{"compound": "wurtz-kesterite Ag2FeSiS4", "method": "r2SCAN", "mass-specific isochoric heat capacity at 298 K [J g⁻¹ K⁻¹]": 0.414}
{"compound": "perovskite SrTaO2N", "space_group": "I4/mcm", "system": "holes", "method": "r2SCAN+SOC", "remark": "The undoped crystal's own electrons and holes change the coefficient by 10 μV/K or more up to 10¹⁸ per cm³ at 900 K, and the second set's often at heavier doping and lower temperature too. Those values hang on the gap, and on giving electrons and holes the same relaxation time. r2SCAN usually makes a gap too narrow. HSE06 gives these bands a gap of 1.94 eV", "S at carrier concentration 1e+18 cm⁻³ and T = 300 K [μV K⁻¹]": 481, "S at carrier concentration 1e+19 cm⁻³ and T = 300 K [μV K⁻¹]": 287, "S at carrier concentration 1e+20 cm⁻³ and T = 300 K [μV K⁻¹]": 127, "S at carrier concentration 1e+21 cm⁻³ and T = 300 K [μV K⁻¹]": 52}
{"compound": "Na2CdCl4", "space_group": "Pbam, No. 55", "method": "r2SCAN", "static relative permittivity": 7.7}
{"compound": "KAu(SO4)2", "space_group": "C2/c, No. 15", "method": "r2SCAN", "static relative permittivity": 6.0}
{"compound": "Hf2TiPt4Sb4", "space_group": "I-42m, No. 121", "method": "r2SCAN", "electronic contribution to the dielectric constant": 16.4, "lattice contribution to the static dielectric constant": 2.93, "n": 4.05, "birefringence": 0.103, "below-bandgap Fresnel reflectance": 0.365, "electronic polarizability α_e [Å³ per formula unit]": 49.2}
{"compound": "RbMgBO3", "space_group": "P213, No. 198", "method": "r2SCAN", "per-axis rms displacement of Rb atoms from equilibrium at 298 K [Å]": 0.112, "per-axis rms displacement of Mg atoms from equilibrium at 298 K [Å]": 0.091, "per-axis rms displacement of B atoms from equilibrium at 298 K [Å]": 0.088, "per-axis rms displacement of O atoms from equilibrium at 298 K [Å]": 0.103}
{"compound": "high-pressure monoclinic niobium trisulfide", "system": "temperature: 600 K", "method": "r2SCAN+rVV10", "remark": "metallic, and in good metals electrons carry most of the heat; the lattice part leaves out scattering by electrons, so may be too high", "κ_L,a [W/mK]": 0.94, "phonon thermal conductivity along b [W/mK]": 8.4, "lattice thermal conductivity along [001] [W/mK]": 1.6}
{"compound": "scandium tellurite", "space_group": "P63/m, No. 176", "system": "temperature: 600 K", "method": "r2SCAN", "lattice thermal conductivity [W/mK]": 1.1, "isotopically pure lattice thermal conductivity [W/mK]": 1.2, "κ_L at 100 nm grain size [W/mK]": 1.0, "lattice thermal diffusivity [mm²/s]": 0.51, "heat capacity at constant volume (C_v) [MJ/(m³ K)]": 2.26, "heat-capacity-weighted anharmonic linewidth-to-frequency ratio in percent": 7.4}
{"compound": "Sr5Ge2N6", "space_group": "C2/c", "system": "electrons", "method": "r2SCAN+SOC", "S at carrier concentration 1e+18 cm⁻³ and T = 300 K [μV K⁻¹]": -340, "S at carrier concentration 1e+19 cm⁻³ and T = 300 K [μV K⁻¹]": -158, "S at carrier concentration 1e+20 cm⁻³ and T = 300 K [μV K⁻¹]": -44}
{"compound": "AgNiIrF6", "space_group": "P-31c, No. 163", "system": "temperature: 300 K", "method": "r2SCAN+U", "κ_L,a [W/mK]": 2.5, "phonon thermal conductivity along b [W/mK]": 2.5, "lattice thermal conductivity along [001] [W/mK]": 0.93}
{"compound": "Y2Hf2O5S2", "space_group": "I4/mmm, No. 139", "method": "r2SCAN", "calculated minimum direct band gap with spin-orbit coupling [eV]": 2.94}
{"compound": "CdGeAsP", "space_group": "Cc", "system": "electrons", "method": "r2SCAN+SOC", "remark": "The undoped crystal's own electrons and holes change the coefficient by 10 μV/K or more up to 10¹⁸ per cm³ at 900 K, and the second set's often at heavier doping and lower temperature too. Those values hang on the gap, and on giving electrons and holes the same relaxation time. r2SCAN usually makes a gap too narrow. HSE06 gives these bands a gap of 1.06 eV", "peak τ-scaled power factor σS²/τ at 300 K under the constraint abs(S) ≥ 100 μV K⁻¹ [×10¹⁰ W/(m K² s)]": 0.93, "peak τ-scaled power factor σS²/τ at 600 K under the constraint abs(S) ≥ 100 μV K⁻¹ [×10¹⁰ W/(m K² s)]": 2.6}
{"compound": "iridium(III) bromide", "space_group": "C2/m, No. 12", "system": "CB electrons", "method": "HSE06+SOC", "S at carrier concentration 1e+18 cm⁻³ and T = 900 K [μV K⁻¹]": -817, "S at carrier concentration 1e+19 cm⁻³ and T = 900 K [μV K⁻¹]": -619, "S at carrier concentration 1e+20 cm⁻³ and T = 900 K [μV K⁻¹]": -421, "S at carrier concentration 1e+21 cm⁻³ and T = 900 K [μV K⁻¹]": -226}
{"compound": "AgAuTeS3", "space_group": "P21/m, No. 11", "system": "temperature: 300 K", "method": "r2SCAN", "κ_L,a [W/mK]": 1.2, "phonon thermal conductivity along b [W/mK]": 2.4, "lattice thermal conductivity along [001] [W/mK]": 2.4}
{"compound": "Zr2GaGe3", "space_group": "Amm2, No. 38", "method": "r2SCAN", "plasma energy ħω_p [eV]": 3.9, "RMS Fermi speed [×10⁶ m/s]": 0.64, "ω_log [meV]": 18, "λ-weighted rms phonon frequency √⟨ω²⟩ [meV]": 20, "electron-phonon coupling constant λ times mean square phonon energy [meV²]": 110, "λ-weighted median phonon energy [meV]": 20}
{"compound": "Cd3TeS2", "space_group": "Fdd2, No. 43", "system": "temperature: 300 K", "method": "r2SCAN+rVV10", "lattice thermal conductivity [W/mK]": 2.6, "isotopically pure lattice thermal conductivity [W/mK]": 2.6, "κ_L at 100 nm grain size [W/mK]": 1.4, "lattice thermal diffusivity [mm²/s]": 1.9, "heat capacity at constant volume (C_v) [MJ/(m³ K)]": 1.40, "heat-capacity-weighted anharmonic linewidth-to-frequency ratio in percent": 1.8}